{"compound": "cubic NiMn5S8", "space_group": "F-43m", "method": "r²SCAN", "L* value": 64, "color coordinate a*": 0.00, "CIELAB b* (+ yellow, − blue)": -3, "CIE 1976 a,b chroma": 3}
{"compound": "tetragonal BaSnSb", "space_group": "P4/nmm", "method": "r²SCAN+rVV10", "imaginary part of the dielectric constant due to interband transitions at 0.5 eV": 2.2, "imaginary part of the dielectric constant due to interband transitions at 0.75 eV": 1.7, "imaginary part of the dielectric constant due to interband transitions at 1 eV": 2.8, "imaginary part of the dielectric constant due to interband transitions at 1.25 eV": 7.4, "imaginary part of the dielectric constant due to interband transitions at 1.5 eV": 14, "imaginary part of the dielectric constant due to interband transitions at 2 eV": 8.5}